monoclinic TiMoAl6 [C2/m, monoclinic] was studied in r²SCAN, where its DOS within ~0.2 eV of EF equals 0.197 states/eV per atom.
Within PBEsol, trigonal Ta2NbMoP4 [P3m1, trigonal] (biaxially strained by +1.5% in the (0001) plane) is found to have a DOS within ~0.2 eV of EF of 0.299 states/eV per atom, a strain-induced change in total energy of 5.841 meV atom⁻¹ and an average of the two in-plane principal stresses (tension taken as positive) of 4.283 GPa.
Within r²SCAN, beta-Nb2N [P-31m] is found to have a DOS within ~0.2 eV of EF of 0.361 states/eV per atom.
Within LDA, trigonal SnPtSe4 [P-3m1, trigonal] ([11-20] axis strained uniaxially by +0.5%) is found to have a DOS within ~0.2 eV of EF of 0.198 states/eV per atom.
Within r²SCAN, orthorhombic NiAl2 [Immm, orthorhombic] is found to have a DOS within ~0.2 eV of EF of 0.268 states/eV per atom and a ⟨vF⟩ of 7.415 10⁵ m/s.
tetragonal BaTaAsO2 [P4/mmm, tetragonal] was studied in LDA (VWN), where its DOS within ~0.2 eV of EF equals 0.216 states/eV per atom.
Within PBEsol, tetragonal WSi2 (biaxially strained by -1% in the (001) plane) is found to have a DOS within ~0.2 eV of EF of 0.088 states/eV per atom, a strain-induced change in total energy of 4.464 meV atom⁻¹ and an average of the two in-plane principal stresses (tension taken as positive) of -5.468 GPa.
δ-HfN (+2.4% equibiaxial strain in (001), other strain components zero) was studied in optB88-vdW, where its DOS within ~0.2 eV of EF equals 0.315 states/eV per atom, its ⟨vF⟩ equals 10.53 10⁵ m/s, its strain-induced change in total energy equals 27.11 meV atom⁻¹ and its average of the two in-plane principal stresses (tension taken as positive) equals 14.61 GPa.
Within PBE, cubic RuSi2 [Fm-3m, cubic] is found to have a DOS within ~0.2 eV of EF of 0.777 states/eV per atom and a ⟨vF⟩ of 5.434 10⁵ m/s.
Within PBEsol, MoCoNiSi3 [R3m] (+0.8% biaxial strain in the (0001) plane) is found to have a DOS within ~0.2 eV of EF of 0.705 states/eV per atom, a strain-induced change in total energy of 1.773 meV atom⁻¹ and an average of the two in-plane principal stresses (tension taken as positive) of 2.333 GPa.
Within LDA, rhombohedral HAsTe3 [R-3, rhombohedral] (P = 1 GPa) is found to have a DOS within ~0.2 eV of EF of 0.454 states/eV per atom.
cubic PdSi [P2_13, cubic] was studied in r²SCAN, where its DOS within ~0.2 eV of EF equals 0.294 states/eV per atom.